Computed values

When (diethylamino)trimethylsilane adsorbed on methylated amorphous SiO2 (a model of SiOCH), with 2.8 Si-CH3 and 1.4 OH per nm² (1.45 nm² cell) is calculated with transition-state theory on optB88-vdW//r2SCAN+rVV10 (remark: not checked against measurements; one patch of a glass that a learned potential made; the slab may have a lower form), the Arrhenius activation energy of molecular desorption (250 °C) is 0.95 eV, the log10 of the rate constant of molecular desorption in s⁻¹ (150 °C) is 7.4, the log10 of the rate constant of molecular desorption in s⁻¹ (250 °C) is 9.6, the log10 of the rate constant of molecular desorption in s⁻¹ (350 °C) is 11.1 and the log10 of the rate constant of molecular desorption in s⁻¹ (450 °C) is 12.1.

We ran r2SCAN-D4//PBE0-D3(BJ) on the gas-phase reaction CoCl2(PH3) → CoCl2 + PH3 (remark: this method missed its lab check) and found that its bond dissociation enthalpy at 298 K is 72.1 kJ/mol.

When the etch step H2O2(g) → H2O (near the surface, with no covalent bond to it) + O (on a further Si and a further Si), with the surface's Si-Si parted (the first reaction of H2O2 near the Si-Ge back bond of (*Ge)2(*GeH)SiH; Ge in place of three of the site's Si neighbours) on Si(100)-(2×1):H with one H on each dimer atom (lateral cell area of 1.18 nm²) is calculated with r2SCAN+rVV10, the zero-point correction to the activation barrier (from the adsorbed state) is -0.07 eV, the zero-point correction to the transition-state energy (relative to the separated reactants) is -0.03 eV, the zero-point correction to the adsorption energy before reaction is 0.03 eV and the zero-point correction to the reaction energy (from the separated reactants to the product) is 0.03 eV.

We ran LAK on r2SCAN geometries on an H atom (of a hydroxyl; nearest O at 0.975 and 1.92 Å; its O has Zn at 2.01 Å (which has 4 O), Zn at 2.06 Å (5 O), In at 2.45 Å (6 O)) at interstitial H (charge -1; as a hydroxyl; nearest metals Ga at 2.4 Å, Zn at 2.5 Å, Zn at 2.5 Å, In at 2.6 Å and In at 3.1 Å) in low-density amorphous structure of InGaZnO$_4$ at 5.24 grams per cubic centimetre (remark: such values missed their lab check, which had only other elements; a learned potential made the glass; metals trap two of the electrons, and in HSE06 such forms are almost never as stable as charge +1; includes a lasting rearrangement of the glass) and found that its quadrupole coupling C_Q of ²H is 0.257 MHz and its field-gradient asymmetry η is 0.04.

When a C atom (bonded to H, C and N; 1.5 Å above the adsorbate-free surface's top heavy atom) of intact adsorbed imidazole on hydroxylated m-HfO$_2$($\bar{1}$11) slab with 2.3 singly coordinated and 2.3 bridge-bonded OH groups per nm² of surface (at a coverage of 0.76/nm²) is calculated with HSE06 ΔSCF on r2SCAN+rVV10 geometries (remark: not checked against measurements), the core-level C 1s binding-energy shift (relative to C bonded to H, C and N in gaseous imidazole, 1.37 and 1.37 Å from its heavy neighbours) is 0.40 eV.

We ran HSE06 (partly with r2SCAN force constants) + T-matrix and Boltzmann transport on interstitial oxygen in zinc-blende Ge$_{0.5}$Si$_{0.5}$ (ordered host, defect in charge state 0) (remark: the same calculation in r2SCAN missed its lab check; from a small supercell, whose images affect the defect strongly; the real, disordered material conducts heat much less well; rough, as an atom is too loosely held to be harmonic) and found that its lattice thermal conductivity at 300 K (1e17 defects/cm³) is 132 W/(m K), its lattice thermal conductivity at 300 K (1e18 defects/cm³) is 130 W/(m K), its lattice thermal conductivity at 300 K (1e19 defects/cm³) is 114 W/(m K), its lattice thermal conductivity at 300 K (1e20 defects/cm³) is 66.4 W/(m K) and its lattice thermal conductivity at 300 K (1e21 defects/cm³) is 25.2 W/(m K).

We ran optB88-vdW//rev-vdW-DF2 on CH$_2$CHCCH$_2$ adsorbed on the Mo(110) surface (remark: the same calculation in rev-vdW-DF2 missed its lab check) and found that its formation energy (against CH4(g) and H2(g)) is 2.15 eV.

When a C atom (in C6H18N3Zr; bonded to 3 H and N; one of 6 alike) of the adsorbed product of the step O-H* + Zr(NMe2)4 → O-Zr(NMe2)3* + HNMe2 on hydroxylated wurtzite ZnO(0001), with 5.6 bridging OH per nm² (coverage 0.92 per nm²) is calculated with r2SCAN+rVV10 (remark: the slab has an unscreened polarization field; the product may have lower forms), the shortest bond length C-H is 1.09 Å, the longest bond length C-H is 1.10 Å, the bond length C-N is 1.46 Å and the height above the adsorbate-free surface's top heavy atom is 1.4 Å.

When a single Au self-adatom on Au(111) under 1.5% biaxial compression is calculated with r2SCAN+rVV10 (remark: this method missed its lab check on metal adatoms), the adsorption energy from the free atom (negative if bound) is -2.866 eV.

We ran r2SCAN on PBEsol geometries on O_i at the pure edge dislocation, b = (1/2)⟨110⟩, in Al (#225) (slip vector 1/2⟨110⟩ on (111), line sense along ⟨112⟩, one defect per 9.8 Å of dislocation length) (remark: this method missed its lab check) and found that its binding energy to the dislocation (positive if they attract) is 0.25 eV.

When a Zn atom (neighbours O at 1.92, 1.95, 1.98 and 1.99 Å; nearest metal Ga at 2.86 Å; 4.09 Å from the defect) at an O vacancy holding one H (charge 0; as H on metal; the missing O was bonded to 3 Ga; nearest metals Ga at 1.7 Å, Ga at 2.0 Å, Ga at 2.1 Å, Ga at 3.4 Å and Ga at 3.6 Å) in amorphous multicomponent oxide with In, Ga and Zn cations in a mole ratio of 1:3:2 is calculated with LAK on r2SCAN geometries (remark: not checked against measurements; a learned potential made the glass; the isotropic part lacks core polarization; this form is never the stable one in HSE06), the isotropic ⁶⁷Zn hyperfine coupling is 13.7 MHz, the principal ⁶⁷Zn hyperfine value (smallest in size) is 12.9 MHz, the principal ⁶⁷Zn hyperfine value (middle in size) is 13.1 MHz and the principal ⁶⁷Zn hyperfine value (largest in size) is 15.0 MHz.

We ran scalar-relativistic r2SCAN on an isolated pair of neutral Si and K atoms (lowest electronic state found, classical scattering by the repulsive part of the potential, Si striking K at rest, by laboratory energy) (remark: not checked against measurements) and found that its nuclear stopping cross section (at 172 eV) is 284 eV Å², its nuclear stopping cross section (at 515 eV) is 457 eV Å², its nuclear stopping cross section (at 1718 eV) is 653 eV Å² and its nuclear stopping cross section (at 5155 eV) is 838 eV Å².

When the gas-phase dissociative electron attachment e⁻ + MoCpMe(CO)3 → MoMe(CO)3 + Cp⁻ is calculated with PBE0-D3(BJ)//ωB97X-D3(BJ) (remark: not checked against measurements), the thermochemical threshold energy at 0 K is 2.29 eV.

We ran LDA on C-substituted Pca2₁ HfO$_2$, 6.25% of cation sites (fully relaxed, single Hf$_{30}$C$_2$O$_{64}$ SQS) (remark: not checked against measurements) and found that its Hill bulk modulus is 220 GPa and its Hill shear modulus is 104 GPa.

We ran PBE0-D3(BJ)//ωB97X-D3(BJ) on the gas-phase dissociative ionization e⁻ + SiMe2(SMe) → SiMe2⁺ + SMe + 2 e⁻ (remark: not checked against measurements) and found that its thermochemical threshold energy at 0 K is 10.43 eV.

We ran PBE0-D3(BJ) on the gas-phase reaction VH4 + NH3 → VH3(NH2) + H2 (remark: not checked against measurements; the reactants first form a complex; the barrier from the reactants' complex may be much higher) and found that its activation enthalpy at 298 K (one step, from separated reactants) is -61.2 kJ/mol and its activation entropy at 298 K and 1 bar (one step, from separated reactants) is -140 J/(mol K).

We ran ωB97X-D3(BJ) on gaseous GeBrI (name: bromoiodogermylene) and found that its zero-point energy is 0.040 eV.

We ran ωB97M-V//ωB97X-D3(BJ) on the electron-induced fragmentation of a free GaCl$_2$(OSiH$_3$) molecule into GaCl$_2$ + SiH$_3$O⁺ + 2e⁻ with the ion in a rearranged structure (remark: not checked against measurements) and found that its thermochemical threshold energy at 0 K is 10.48 eV.

When GaMe3 adsorbed on fluorinated bixbyite In2O3(111), with 3.4 bridging F per nm² (coverage 0.56 per nm², intact) is calculated with r2SCAN+rVV10 (remark: at best metastable, as a reacted form is lower in r2SCAN+rVV10), the net Bader charge on the adsorbate is 0.10 e and the vacuum level shift on adsorption is -0.14 eV.

When gaseous Pd(OH)⁻ (anion of: hydroxopalladium) is calculated with ωB97M-V//ωB97X-D3(BJ), the ground-state spin multiplicity is 1.

When an O atom (bonded to 3 In and 1 Ga; 2.78 Å from the defect) at an O vacancy holding one H (charge +1; as H on metal; the missing O was bonded to 1 In and 2 Ga; nearest metals Ga at 2.1 Å, Ga at 2.5 Å, In at 3.1 Å, Ga at 3.2 Å and Ga at 3.6 Å) in amorphous In-Ga oxide (In:Ga = 2:1) is calculated with r2SCAN (remark: such values missed their lab check; a learned potential made the glass), the quadrupole coupling C_Q of ¹⁷O is 2.62 MHz and the field-gradient asymmetry η is 0.59.

We ran r2SCAN+rVV10 on Pt_5 cluster on the clean Ti-terminated TiN(111) surface (lowest-energy isomer identified, without surface reaction) (remark: this method missed its lab check; a larger cell may hold a lower, longer shape; the slab's magnetism may be an artefact) and found that its binding energy per atom against isolated adatoms (positive if bound) is 0.17 eV, its energy to detach one atom as an isolated adatom is 0.29 eV, its energy per atom relative to the bulk metal is -1.19 eV, its binding energy per atom against free atoms (positive if bound) is 7.30 eV and its energy to split into adsorbed clusters of 3 and 2 atoms is 0.46 eV.

We ran RPBE ΔSCF on r2SCAN+rVV10 geometries on a C atom (in CO; bonded to O, and to Ti of the surface) of reacted CoCp(CO)2 (split into C5H5Co (on Si and Ti), CO (on Ti) and CO (on Si and Ti)) on clean C54-TiSi$_2$(001) slab (at a coverage of 0.64/nm²) (remark: not checked against measurements; the thin slab distorts; the surface is metastable, as it has a lower form; other products may be lower) and found that its core-level C 1s binding-energy shift (relative to C bonded to O and Co in gaseous CoCp(CO)2, after adding the adsorbate-free surface's work function) is -3.67 eV.

When F migration by the interstitial mechanism in PtAl2 (Fm-3m) is calculated with r2SCAN+rVV10 on rescaled r2SCAN geometries (remark: not checked against measurements; a lower, broken-up form of the interstitial isn't counted; one hop wasn't confirmed by a DFT saddle, so a barrier may be higher; in at least one functional the barrier is too small to resolve), the migration barrier for diffusion in three dimensions (without zero-point energy) is 0.23 eV and the migration barrier for diffusion in three dimensions (with zero-point energy from r2SCAN) is 0.21 eV.